Pb₇Cu₈Ho₈Ca (space group No. 42) by r2SCAN => volumetric mass density 10.15 g/cm3, E_compound − E_competing phases 197 meV atom⁻¹, electronic DOS g(E_F) 0.40 per eV per atom
r-BS by rev-vdW-DF2 => volumetric mass density 2.60 g/cm3, E_compound − E_competing phases -59 meV atom⁻¹